Zn2PdNi (P4/mmm, No. 123) by HSE => single-crystal elastic constant C44 99.62 GPa, VRH Poisson's ratio 0.293, v_L (polycrystal) 5.092 km/s, transverse sound velocity v_t of the polycrystalline aggregate 2.756 km/s, Θ_D (elastic) 388.8 K
Mn2CoGa (P4mm, No. 99) by MACE-MPA-0 (machine-learned potential) => single-crystal elastic constant C44 124.2 GPa, VRH Poisson's ratio 0.211, v_L (polycrystal) 4.963 km/s, transverse sound velocity v_t of the polycrystalline aggregate 3.003 km/s, Θ_D (elastic) 434.4 K
Cd3BAsO3 (P63/mmc) by SevenNet-l3i5 (machine-learned potential) => single-crystal elastic constant C44 15.38 GPa, VRH Poisson's ratio 0.342, v_L (polycrystal) 3.999 km/s, transverse sound velocity v_t of the polycrystalline aggregate 1.958 km/s, Θ_D (elastic) 261.6 K
Ti2MnIr2CuGa2 (P-4m2, No. 115) by MACE-MPA-0 (machine-learned potential) => single-crystal elastic constant C44 100.1 GPa, VRH Poisson's ratio 0.339, v_L (polycrystal) 4.806 km/s, transverse sound velocity v_t of the polycrystalline aggregate 2.371 km/s, Θ_D (elastic) 328.2 K
TiAg5 (P4/mmm, No. 123) by PET-OMat-S (machine-learned potential) => single-crystal elastic constant C44 40.33 GPa, VRH Poisson's ratio 0.370, v_L (polycrystal) 3.723 km/s, transverse sound velocity v_t of the polycrystalline aggregate 1.693 km/s, Θ_D (elastic) 218.0 K
Ca3Zn2Ga (P4/mmm) by PET-OMAD-S (machine-learned potential) => single-crystal elastic constant C44 35.10 GPa, VRH Poisson's ratio 0.239, v_L (polycrystal) 4.288 km/s, transverse sound velocity v_t of the polycrystalline aggregate 2.512 km/s, Θ_D (elastic) 289.2 K
ScTiMn4 (F-43m, No. 216) by GGA-PBEsol => single-crystal elastic constant C44 49.53 GPa, maximum local spin moment 0.452 μ_B, VRH Poisson's ratio 0.399, v_L (polycrystal) 6.222 km/s, transverse sound velocity v_t of the polycrystalline aggregate 2.553 km/s, Θ_D (elastic) 367.7 K
YCo2BSi (I4mm, No. 107) by SevenNet-l3i5 (machine-learned potential) => single-crystal elastic constant C44 72.37 GPa, VRH Poisson's ratio 0.286, v_L (polycrystal) 5.982 km/s, transverse sound velocity v_t of the polycrystalline aggregate 3.274 km/s, Θ_D (elastic) 460.2 K
NbCo2Ti (Fm-3m, No. 225) by HSE03 => single-crystal elastic constant C44 98.14 GPa, maximum local spin moment 1.821 μ_B, VRH Poisson's ratio 0.284, v_L (polycrystal) 6.074 km/s, transverse sound velocity v_t of the polycrystalline aggregate 3.334 km/s, Θ_D (elastic) 456.1 K
AgHg2InS4 (I-42m, No. 121) by SOGGA => single-crystal elastic constant C44 22.70 GPa, VRH Poisson's ratio 0.388, v_L (polycrystal) 3.623 km/s, transverse sound velocity v_t of the polycrystalline aggregate 1.550 km/s, Θ_D (elastic) 179.9 K
ScZnAlO4 (R3m, No. 160) by MACE-MPA-0 (machine-learned potential) => single-crystal elastic constant C44 58.71 GPa, VRH Poisson's ratio 0.327, v_L (polycrystal) 7.805 km/s, transverse sound velocity v_t of the polycrystalline aggregate 3.961 km/s, Θ_D (elastic) 591.8 K
LiAgAl2S4 (I-42m, No. 121) by GGA-PBEsol => single-crystal elastic constant C44 24.52 GPa, VRH Poisson's ratio 0.339, v_L (polycrystal) 5.400 km/s, transverse sound velocity v_t of the polycrystalline aggregate 2.666 km/s, Θ_D (elastic) 328.5 K
LiCuC2 (P4/mmm, No. 123) by SevenNet-l3i5 (machine-learned potential) => single-crystal elastic constant C44 2.05 GPa, VRH Poisson's ratio 0.310
ScZr2Si (I-4m2, No. 119) by PET-OMAD-S (machine-learned potential) => single-crystal elastic constant C44 50.60 GPa, VRH Poisson's ratio 0.296
CaCP2 (R-3m, No. 166) by GGA-PBEsol => single-crystal elastic constant C44 -1.88 GPa
Ca4SnAs (P4/mmm, No. 123) by PET-OMat-S (machine-learned potential) => single-crystal elastic constant C44 18.22 GPa, VRH Poisson's ratio 0.207, v_L (polycrystal) 4.612 km/s, transverse sound velocity v_t of the polycrystalline aggregate 2.803 km/s, Θ_D (elastic) 289.2 K